Computed values

InGaZnO4 (amorphous, 6.9 surface OH per nm²), surface O atom (bonded to Zn and Ga, and to Zr of the adsorbate; 0.5 Å below the adsorbate-free surface's top heavy atom) beside the adsorbed product of the step O-Zr(C5H5)(NMe2)2* + H2O → O-Zr(C5H5)(NMe2)(OH)* + HNMe2 (earlier: ZrCp(NMe2)3 binds at O-H and loses NMe2 as HNMe2), adsorbate coverage of 0.86 per nm² by r2SCAN+rVV10 (remark: one small patch, and a learned potential made the glass; the surface is metastable, as it has a lower form; the product may have lower forms) → O-Zn bond distance 1.89 angstrom, O-Ga bond distance 1.94 angstrom, O–Zr(ads) bond length 2.11 angstrom